2×1-reconstructed Si(100) slab with both atoms of every dimer singly H-terminated, surface Si atom (bonded to H and 2 Si; 0.1 Å above the adsorbate-free surface's top heavy atom) beside intact adsorbed NH2, adsorbed at an areal density of 0.85/nm² by PBEsol ΔSCF on r2SCAN+rVV10 geometries (remark: its lab check passed, but had no case like this; at best metastable, as a reacted form is lower; a bond of the surface opens) => EB(Si 2p3/2) (adsorbate-free surface E_vac = 0, calibrated to one experimental line) 104.03 eV, Si 2p3/2 chemical shift referenced to the substrate's own Si 2p3/2 line 0.04 eV
bare (0001) β-Si3N4, surface Si atom (bonded to 3 N, and to Cl of the adsorbate; 0.3 Å below the adsorbate-free surface's top heavy atom; Si-N 1.60 to 1.77 Å, Si-adsorbate Cl 2.19 Å) beside intact adsorbed Si2Cl6, adsorbed at an areal density of 0.67/nm² by PBEsol ΔSCF on r2SCAN+rVV10 geometries (remark: its lab check passed, but had no case like this; the surface is metastable, as it has a lower form; partly dissociated, with a bond stretched by over 18%; at best metastable, as a reacted form is lower) => EB(Si 2p3/2) (adsorbate-free surface E_vac = 0, calibrated to one experimental line) 106.82 eV, Si 2p3/2 chemical shift referenced to the substrate's own Si 2p3/2 line 0.09 eV
(-111)-oriented monoclinic HfO2 with a hydroxylated surface holding 2.3 terminal OH, 2.3 bridged OH and 2.3 H2O per square nanometre, Si atom (in SiH3; bonded to 3 H, and to O of the surface) of the adsorbed product of the step O-H* + SiH3(NiPr2) → O-SiH3* + HNiPr2, adsorbed at an areal density of 0.76/nm² by HSE06 ΔSCF on r2SCAN+rVV10 geometries (remark: its lab check passed, but had no case like this; the product may have lower forms) => EB(Si 2p3/2) (adsorbate-free surface E_vac = 0, calibrated to one experimental line) 106.17 eV